Compound & Space group & System & Method & Remark & Result \\
\hline
amorphous oxide with a metal composition of In:Ga:Zn = 3:2:1 & - & O atom (bonded to 2 In and 1 Ga; 3.00 Å from the defect) at an O vacancy holding one H (charge -1; as H on metal; the missing O was bonded to 2 In and 1 Ga; nearest metals In at 1.9 Å, In at 2.1 Å, Ga at 2.4 Å, Ga at 3.3 Å and Ga at 3.4 Å) & r2SCAN meta-GGA & such values missed their lab check; a learned potential made the glass; it may ionize in a larger cell; metals trap two of the electrons, and in HSE06 such forms are almost never as stable as charge +1 & quadrupole coupling C_Q of ¹⁷O 5.22 MHz; field-gradient asymmetry η 0.18 \\
amorphous In-Ga oxide (In:Ga = 1:2) & - & O atom (bonded to 3 In and 1 Ga; to 2 In and 1 Ga without the defect; 2.49 Å from the defect) at interstitial H (charge -1; as H on metal; nearest metals Ga at 1.7 Å, In at 2.1 Å, Ga at 2.5 Å, Ga at 3.1 Å and Ga at 3.4 Å) & r2SCAN meta-GGA & not checked against measurements; a learned potential made the glass; usually not the lowest form at this charge; without the cell's charged background, about 0.2 eV higher per unit of positive charge; with the core hole its sign may differ & initial-state O 1s binding-energy shift (relative to its element's mean in the defect-free film) -0.18 eV; initial-state O 1s binding-energy shift (relative to the same atom without the defect) -0.13 eV \\
ZnO (wurtzite), In content 8.33% of cation sites, compensating cation vacancies 4.17% of cation sites & - & stress-free, Zn$_{42}$In$_{4}$O$_{48}$ SQS supercell, one configuration & DFT (PBEsol) & not checked against measurements; the gap is narrow, which makes responses unsure & longitudinal sound speed along c at open circuit 5.56 km/s \\
tetragonal (P42/nmc) Hf0.75Zr0.25O2 with Si on 6.25% of the cation sites & - & stress-free, one quasi-random Hf23Zr7Si2O64 cell & r2SCAN+rVV10 & the tetragonal cell is distorted, and is tetragonal only on average; the cell is held, and may deform if free & effective polar phonon frequency 215 cm-1 \\
the aqueous cleavage of the Si-N bond of Si(NHSiH3)(NH2)2-NH2 (a cluster model of silicon nitride) by HF with H3PO4 & - & 3 further explicit waters, etchant at 1 mol/L, its parts already together, associative path & PBE0-D3(BJ)/SMD//B3LYP-D4 & this method missed its lab check & Gibbs energy of the fourth transition state relative to the separated reactants (Si-O breaks and H transfer, 25 °C) -26.1 kJ/mol; Gibbs energy of the fourth intermediate relative to the separated reactants (adduct, 25 °C) -93.5 kJ/mol; Gibbs energy of the fifth transition state relative to the separated reactants (Si-N breaks, 25 °C) -52.7 kJ/mol; Gibbs energy of the product complex relative to the separated reactants (25 °C) -130.3 kJ/mol \\
an extra Y atom in organosilicate glass (SiCOH) with one methyl group to three Si & - & charge +2, Fermi level at mid-gap, mean over cells' lowest sites & DD-PBE0 on r2SCAN geometries & not checked against measurements; the glass is a bond-switching model & solution energy (against a free Y atom) -4.42 eV \\
interstitial oxygen near the interface between amorphous Al$_{2}$O$_{3}$ and the underlying amorphous InGaZnO$_{4}$ & - & 0.5 Å deep in a-InGaZnO$_{4}$ from interface 2, 1 O + 1 Zn bonded in charge state +2, 1 Al + 2 In + 1 Zn bonded in charge state -2 & TASK & one site in one model; a metastable level in HSE06; the glass itself may hold the carrier; not converged with the cell's size; its depth differs with its charge; the same calculation in HSE06 missed its lab check & transition level above valence band of amorphous InGaZnO4 (0/-1) 0.49 eV \\
wurtzite GaN & P63mc & Mn on Ga's site next to P on N's site, charge +1, spin 3/2, about Cs symmetry, nucleus: N with 1 Mn at 1.89 Å and 3 Ga at 1.98 to 1.99 Å, 1.89 Å from the atom with the most spin & r2SCAN on HSE06 geometries & in a test radical the isotropic part was over 25% off the all-electron value & isotropic ¹⁴N hyperfine coupling a -2.18 MHz; axial ¹⁴N hyperfine coupling b (A∥ = a + 2b) -1.97 MHz \\
cubic ordered In$_{0.25}$Al$_{0.75}$As & P$\bar{4}$3m & substitutional Ni impurity at the In site, chemically ordered alloy, elemental reservoirs (Δμ$_{i}$ = 0 for all species) & HSE06 hybrid DFT & a hybrid suits this metal reservoir poorly; not checked against measurements & formation energy with Fermi level in mid gap 0.93 eV; most stable charge with Fermi level in mid gap -1 e; formation energy with Fermi level at valence band top (charge 0) 1.60 eV; formation energy with Fermi level at valence band top (charge -1) 2.01 eV; formation energy with Fermi level at valence band top (charge -2) 3.71 eV \\
Pca21-phase HfO$_{2}$ with magnesium on 3.12% of its cation sites, 1.56% of its O sites vacant to compensate and a further 3.12% vacant without compensation & - & stress-free, Hf$_{31}$MgO$_{61}$ SQS supercell, one configuration & DFT-LDA & not checked against measurements & Hill bulk modulus 223 GPa; Hill shear modulus 108 GPa \\
clean ZrN(100) & - & ordered monolayer of the carboxylic acid C11H5F17O2 (R-COOH → RCOO* + ½ H2, R = 1H,1H,2H,2H-perfluorodecyl), grafting density 3.18 molecules/nm², 2 per simulation cell & optB88-vdW on rev-vdW-DF2 geometries & not checked against measurements; noisy by about 0.05 eV & work function of the uncoated surface 2.70 eV \\
Al(C$_{2}$H$_{5}$)$_{3}$* on Al/Ni-terminated NiAl(110) precovered with 2.1 PF$_{3}$/nm² & - & 0.94 nm² of surface per periodic cell & rev-vdW-DF2 & - & net Bader charge on the adsorbate -0.08 e; work function change on adsorption -0.30 eV; highest harmonic wavenumber of the adsorbate 3014 cm-1 \\
V_O+H complex in a-InYO with In:Y = 5:1 & - & E$_{F}$ at the conduction band edge, referenced to half the total energies of O$_{2}$ and H$_{2}$ & DD-PBE0 & a learned potential made the glass; not checked against measurements & standard deviation over sites of the formation energy (charge +1) 0.22 eV \\
gas-phase dissociative ionization e⁻ + Co(MeCp)(C4H6) → Co(MeCp) + 1,3-C4H6⁺ + 2 e⁻ & - & ligand: butadiene & B2GP-PLYP-D3(BJ)//ωB97X-D3(BJ) & not checked against measurements & thermochemical threshold energy at 0 K 12.30 eV \\
beta-silicon nitride & - & vacancy on the N sublattice paired with a substitutional P impurity at the Si site, at the N site with 3 Si neighbors (average distance 1.74 Å), spin moment 0 μB in the +2 charge state and 1 μB in the +1 charge state & HSE06 hybrid DFT & one charge is never the lowest (negative U); one vibration describes it poorly; such values missed their lab check & Huang Rhys factor (charge +2, from the geometry of charge +1) 38; effective phonon energy (charge +2, along the +2/+1 configuration coordinate) 48 meV; Huang Rhys factor (charge +1, from the geometry of charge +2) 26; effective phonon energy (charge +1, along the +2/+1 configuration coordinate) 32 meV; emission width at 0 K (electron capture at charge +2) 0.40 eV \\
a-InGaZnO$_{4}$ terminated by OH at an areal density of 6.9 nm⁻² & - & band of the rock of CH3 bonded to C (mixed with the C-C stretch of CH3 bonded to C; the lower in wavenumber of 2 such; one mode per cell) at the reacting site before the step O-SiH2(NEt2)* + H2O → O-SiH2(OH)* + HNEt2 (earlier: SiH2(NEt2)2 binds at O-H and loses NEt2 as HNEt2), cell covering 1.2 square nanometres & rev-vdW-DF2 & not checked against measurements; one small patch, and a learned potential made the glass & infrared intensity (per cell, field normal to the surface) 0.3 km/mol \\
gas-phase abstraction Si(CH3)3(N(CH3)2) + O → Si(CH2)(CH3)2(N(CH3)2) + OH & - & - & CCSD(T)//ωB97X-D3(BJ) & - & reaction enthalpy at 298 K -3.9 kJ/mol \\
diamond cubic Si & Fd-3m & C on Si's site next to interstitial Cl, net spin 1 μB at charge 0 and 0 μB at charge -1, in a metastable form at charge -1 & HISS & one charge would lose its carrier to a band; such values missed their lab check & vertical photoionization energy (electron release from charge -1) 0.08 eV; vertical emission energy if radiative (hole capture at charge -1) 1.34 eV \\
formation of [Pt(C$_{3}$H$_{2}$O$_{4}$)$_{2}$]²⁻ from [Pt(C$_{3}$H$_{2}$O$_{4}$)(H$_{2}$O)$_{2}$] and C$_{3}$H$_{2}$O$_{4}$²⁻ with release of 2 H$_{2}$O in aqueous solution & - & ligand, in any protonation state: malonate & ωB97M-V/SMD//B3LYP-D4 with no outer waters & this method missed its lab check; the method's mean absolute error on like measurements is 9.3 log units; a structure keeps a stray imaginary mode & log10 of the binding constant at 25 °C 17.4; standard Gibbs energy of reaction at 25 °C -99.6 kJ/mol \\
tetragonal (P42/nmc) Hf0.5Zr0.5O2 with Al on 3.12% of the cation sites, Gd on 3.12% of the cation sites and compensating vacancies on 1.56% of the O sites & - & stress-free, one quasi-random Hf15Zr15AlGdO63 cell & r2SCAN meta-GGA & the same calculation in r2SCAN+rVV10 missed its lab check & energy relative to the polar Pca21 phase 13.9 meV per formula unit \\
gallium zinc oxide (amorphous, 1 Ga per 1 Zn) & - & O atom (bonded to 2 Ga and 1 Zn; 2.42 Å from the defect) at interstitial H (charge +1; as a hydroxyl; nearest metals Ga at 2.4 Å, Zn at 2.7 Å, Ga at 2.8 Å, Zn at 2.8 Å and Ga at 3.4 Å) & LAK on r2SCAN geometries & such values missed their lab check; a learned potential made the glass & quadrupole coupling C_Q of ¹⁷O 4.56 MHz \\
Ir(hfac)(CO)2 adsorbed on Ir(111) precovered with 11.2 Al per nm² & - & 1.61 nm² cell, hfac: hexafluoroacetylacetonate & optB88-vdW//rev-vdW-DF2 & the same calculation in rev-vdW-DF2 missed its lab check on clean surfaces; the surface itself rearranges; it may split as it lands; the search may have missed a lower arrangement of the layer & adsorption energy (negative if bound) -5.96 eV \\
CH$_{3}$C(CH$_{2}$)N* → CH$_{3}$C(CH)N* + H* on Al/Cu-terminated θ-CuAl$_{2}$(101) & - & - & rev-vdW-DF2 & not checked against measurements; the surface itself rearranges & reaction energy (each species adsorbed separately) -0.11 eV \\
clean Co(0001) & - & ordered monolayer of the phosphonic acid C18H39O3P (R-PO(OH)2 → RPO3H* + ½ H2, R = octadecyl), grafting density 4.76 molecules/nm², 1 per simulation cell & BEEF-vdW on rev-vdW-DF2 geometries & not checked against measurements; uncertain by about 0.2 μB & change in the ferromagnetic slab's spin moment on coating 0.0 μB per molecule \\
clean Ag(111) & - & C atom (in CH3; bonded to 3 H, and to Ag of the surface) of the adsorbed product of the step AlMe3 → AlMe2* + Me*, coverage = 0.87/nm2 & PBEsol ΔSCF on r2SCAN+rVV10 geometries & its lab check passed, but had no case like this; the product may have lower forms & core-level C 1s binding energy (from the Fermi level, calibrated to one measured line) 282.70 eV \\
AcBbA BcCaB configuration of double-layer In$_{2}$S$_{3}$ (α-In$_{2}$Se$_{3}$ structure type, inner cations tetrahedral, outer cations octahedral) & - & biaxial strain ε = +4%, site order: bottom to top, uppercase = anion & rev-vdW-DF2 with spin-orbit coupling & not checked against measurements & valence band maximum relative to the vacuum above (at K) -7.156 eV; share of the valence band maximum on layer 1 from the bottom 100 %; share of the valence band maximum on layer 2 from the bottom 0.00 %; conduction band minimum relative to the vacuum above (at Γ) -6.519 eV; share of the conduction band minimum on layer 1 from the bottom 43 %; share of the conduction band minimum on layer 2 from the bottom 57 % \\
intermediate of the gas-phase ligand exchange Co(Me-amd)2 + SiH2Cl2 → Co(Me-amd)Cl + SiH2ClN(C(CH3)(NCH3))(CH3) & - & quartet, with both the old and the new bonds; Me-amd: N,N'-dimethylacetamidinate & r2SCAN-D4//ωB97X-D3(BJ) & not checked against measurements & enthalpy at 298 K relative to the separated reactants -58.3 kJ/mol \\
an extra La atom in amorphous ZrSiO4 & - & charge +3, Fermi level at mid-gap, mean over cells' lowest sites & r2SCAN+rVV10 on r2SCAN geometries & not checked against measurements; a learned potential made the glass & solution energy (against bulk La) -6.14 eV; solution energy (against a free La atom) -10.35 eV \\
reaction of Pt(OH)F$_{5}$ with H$_{2}$O to form Pt(OH)$_{2}$F$_{4}$ and HF in the gas phase & - & - & transition-state theory with Eckart tunneling on r2SCAN-D4//ωB97X-D3(BJ) & the same calculation in ωB97M-V missed its lab check on rates; strong spin-orbit coupling is left out & log10 of the rate constant in cm³ molecule⁻¹ s⁻¹ (100 °C, high-pressure limit) -25.3; log10 of the rate constant in cm³ molecule⁻¹ s⁻¹ (200 °C, high-pressure limit) -22.5; log10 of the rate constant in cm³ molecule⁻¹ s⁻¹ (300 °C, high-pressure limit) -20.8; log10 of the rate constant in cm³ molecule⁻¹ s⁻¹ (400 °C, high-pressure limit) -19.5 \\
regular Si-N bond close to the interface between nitrided SiO$_{2}$ and polar-face 4H-SiC & - & 1.6 Å into the amorphous SiO2 from interface 1, the Si face, (0001), of 4H-SiC against nitrided SiO2, total charge 0, reaction: Si-N + H2O → Si-OH + H-N & r2SCAN+rVV10 & one path at one site in one model; may include a change elsewhere in the stack; not checked against measurements & energy of the initial state relative to the neutral site alone and H2O in the gas -0.53 eV; energy of the transition state relative to the neutral site alone and H2O in the gas 0.80 eV; energy of the final state relative to the neutral site alone and H2O in the gas -0.15 eV \\
cristobalite-like germanium diselenide & I$\bar{4}$2d & Mn interstitial defect & r2SCAN+rVV10 with HSE06 band edges & a lower state may be missing; a further charge may be stable & highest stable charge 2 e \\
Ti–N bond cleavage in TiF$_{3}$-NH$_{2}$ (a cluster model of an oxidized titanium nitride surface) by HCl in aqueous solution & - & with 3 extra waters treated explicitly, 1 mol L⁻¹ preassembled etchant, metal first coordinates the incoming group & PBE0-D3(BJ)/SMD//B3LYP-D4 & this method missed its lab check; the metal has fewer neighbors than in many solids, so may react far more easily than its film; the metal may hold too few waters; ωB97M-V's barriers on metals are below measured ones & Gibbs energy barrier at 25 °C (largest rise from the reactants or any minimum reached first) 61.4 kJ/mol; log10 of the Eyring rate per bond in s⁻¹ (25 °C, 1 mol/L of preassociated etchant) 2.0 \\